* amorphous SiO₂ with 4.1 OH/nm², band of the Si-O stretch of O bonded to Hf and Si (mixed with the C-C stretch of CH3 bonded to C; the higher in wavenumber of 2 such; one mode per cell) at the reacting site before the step (O)2Hf(NEtMe)2* + H2O → (O)2Hf(NEtMe)(OH)* + HNEtMe (earlier: Hf(NEtMe)4 binds at O-H and loses NEtMe as HNEtMe, then the grafted group loses NEtMe as HNEtMe to another O-H), supercell cross-section 1.5 nm²: rev-vdW-DF2 (remark: not checked against measurements; one small patch, and a learned potential made the glass) infrared intensity I⊥ (per cell, field perpendicular to the surface plane) 40 km/mol
* β-Si₃N₄(0001) with surface densities of 6.0 nm⁻² for NH₂ and 6.0 nm⁻² for NH, band of the rock of CH3 bonded to N (mixed with the antisymmetric deformation of CH3 bonded to N; the highest in wavenumber of 3 such; one mode per cell) at the reacting site after the step N-H* + Mo(NtBu)2(NMe2)2 → N-Mo(NtBu)2(NMe2)* + HNMe2, supercell cross-section 1.5 nm²: rev-vdW-DF2 (remark: not checked against measurements; the product may have lower forms) infrared intensity I⊥ (per cell, field perpendicular to the surface plane) 0.0 km/mol
* amorphous InGaZnO4 with 6.9 OH per nm², band of the O-H stretch of OH bonded to Ga (one mode per cell) at the reacting site before the step O-H* + SiMe3(NMe2) → O-SiMe3* + HNMe2, 1.2 nm² cell: rev-vdW-DF2 (remark: not checked against measurements; one small patch, and a learned potential made the glass) infrared intensity I⊥ (per cell, field perpendicular to the surface plane) 3.9 km/mol
* (110)-oriented silicon with hydrogen surface termination outside the reaction site, band of the Si-Cl stretch of Cl bonded to Si (one mode per cell) at the reacting site after the step SnCl4(g) → SnCl3* + Cl* (at two bonded surface atoms (bare Si and bare Si)), supercell cross-section 1.3 nm²: r²SCAN+rVV10 (remark: not checked against measurements; the product may have lower forms) infrared intensity I⊥ (per cell, field perpendicular to the surface plane) 6.3 km/mol